{"formula": "Pd3Cu", "sg": "I4/mmm", "xc": "DFT (r2SCAN)", "remark": "the magnetic order is undecided", "net spin moment [μB/atom]": 0.14}
{"formula": "BaSc₄Fe₂Sb₂", "sg": "#123", "xc": "DFT (r2SCAN)", "net spin moment [μB/atom]": 0.00}
{"formula": "LaYO₂", "sg": "#62", "xc": "DFT (PBEsol)", "net spin moment [μB/atom]": 0.00}
{"formula": "NiPt₂Sn₆", "sg": "#139", "xc": "DFT (r2SCAN)", "net spin moment [μB/atom]": 0.00}
{"formula": "scandium monogermanide", "sg": "#63", "xc": "DFT (r2SCAN)", "net spin moment [μB/atom]": 0.00}
{"formula": "InReO₅", "sg": "#82", "xc": "DFT (r2SCAN)", "net spin moment [μB/atom]": 0.00}
{"formula": "TlLa₃O₆", "sg": "#148", "xc": "HSEsol", "net spin moment [μB/atom]": 0.00}
{"formula": "Mg₄V₅O₉", "sg": "#162", "xc": "DFT (r2SCAN)", "net spin moment [μB/atom]": 0.00}
{"formula": "Zr₂GeSiSe₂", "sg": "#115", "xc": "DFT (r2SCAN)", "net spin moment [μB/atom]": 0.00}
{"formula": "BaLaYSnOS", "sg": "#63", "xc": "r²SCAN+rVV10", "remark": "the magnetic order is undecided", "net spin moment [μB/atom]": 0.08}
{"formula": "Sc6WO12", "sg": "R-3", "xc": "r²SCAN+rVV10", "net spin moment [μB/atom]": 0.00}
{"formula": "MgUHf₂₂O₂₄N₁₆", "sg": "#6", "xc": "r²SCANh", "net spin moment [μB/atom]": 0.00}
{"formula": "BiSc₃Ti₅O₁₆", "sg": "#12", "xc": "DFT (r2SCAN)", "net spin moment [μB/atom]": 0.00}
{"formula": "KLa2Y2In2N3", "sg": "R-3m", "xc": "DFT (r2SCAN)", "remark": "the magnetic order is undecided", "net spin moment [μB/atom]": 0.10}
{"formula": "LiAgHgGeSe₄", "sg": "#82", "xc": "r²SCAN+rVV10", "net spin moment [μB/atom]": 0.00}
{"formula": "Sn₂TaF₉", "sg": "#164", "xc": "r²SCAN+rVV10", "net spin moment [μB/atom]": 0.00}